First-principles data

GGA-PBEsol predicts that Zr substituting for Hf (site 1 of 3) in Hf3SnO8 (P2) (1 in 6) has a substitution energy of 0.2 eV.

HSE gives a Si-on-Ge substitution in InZnGeN₃ (P2₁) (1 of 6 replaced) (remark: doubtful: it includes the strain energy of another functional's geometry) a substitution energy of -2.3 eV.

r²SCAN gives neutral interstitial P in MnPt₅P (manganese platinum phosphide) (P4/mmm) (periodic cell with 28 atoms) a largest shift of a host atom of 0.285 Å.

HSE predicts that the (0001) surface of Fe2Ga3 (P-3m1) (9.8 Å film) has a density of states within about 0.2 eV of the Fermi level of 0.326 states/eV per atom, a spin polarisation near the Fermi level of -16.22 % and a largest spin moment on one atom of 3.077 μB.

PET-OMat-S (machine-learned potential) predicts that PbTe₂ (lead telluride) (Pa3̄) has an energy of formation of -0.2 eV/atom.

HSE gives ordered Sr₂Al₁.₅Ga₁.₅ (Amm2) a density of states within about 0.4 eV of the Fermi level of 0.474 states/eV per atom.

GGA-PBEsol gives Zn₅MgGe₃O₁₂ (P1) a mean electronic relative permittivity of 3.489 and a long-wavelength refractive index (mean over directions) of 1.868.

GGA-PBEsol predicts that Si substituting for C in YScCS (R3m) (1 in 13) has a substitution energy of 0.9 eV.

LDA gives the (0 1 0) surface plane of intermetallic Sc₂AgGa₂ (C2/m) (d_slab = 4.2 Å) a density of states within about 0.2 eV of the Fermi level of 1.202 states/eV per atom.

HSE12 gives Pb3Sn2Se5 (R-3m) a calculated band gap of 0.4 eV.

r2SCAN+D3(BJ) gives neutral interstitial S in Sn₃TiS₄Se₄ (Pm) (periodic cell with 24 atoms) a calculated gap between filled and empty levels of 0.098 eV.

HSE12s predicts that the (112̄0) surface plane of intermetallic CaYPd₄Al₂ (P6̄m2) (d_slab = 10.8 Å) (remark: doubtful: it includes the strain energy of another functional's geometry) has a surface energy of 1.2 J/m2.